First-principles data

| Crystal | Space group | Theory | Result |
|---|---|---|---|
| rhombohedral AuSr2Ba | R3m | r2SCAN | field gradient Vzz (Ba) -1.21 ×10²¹ V/m²; field gradient's asymmetry (Ba) 0.00; quadrupole coupling size (Ba) 6.93 MHz; highest NQR line (Ba) 3.46 MHz |
| monoclinic Zn3Nb2Ti4C3 | C2/c | r2SCAN | resistivity times mean free path along worst axis 33.0 ×10⁻¹⁶ Ω m² |
| trigonal Fe8Mo3Ta | P3m1 | r2SCAN | volume 13.2 Å³ per atom |
| rossite (CaV2O6·4H2O) | - | r2SCAN | electron mass (at 5° from a) 3.2 m_e; electron mass (at 7° from the normal to the ab plane) 40 m_e |
| monoclinic V3CrO8 | Cm | r²SCAN+U | energy above hull 28 meV/atom; density 4.06 g/cm³ |
| monoclinic ScBiSr2O6 | P21/c | r2SCAN | elastic constant (C11) 237 GPa; elastic constant (C12) 99.7 GPa; elastic constant (C13) 94.2 GPa; elastic constant (C22) 233 GPa; elastic constant (C23) 81.3 GPa; elastic constant (C33) 250 GPa |
| tetragonal In2AuSc | P4/mmm | r2SCAN | interband ε2 (3 eV) 13; interband ε2 (5 eV) 7.6 |
| triclinic Fe16Ni5Zn3O32 | P1 | r²SCAN+U | nearest neighbours (Fe–O) 1.86 Å; nearest neighbours (Zn–O) 1.93 Å; nearest neighbours (Ni–O) 2.01 Å |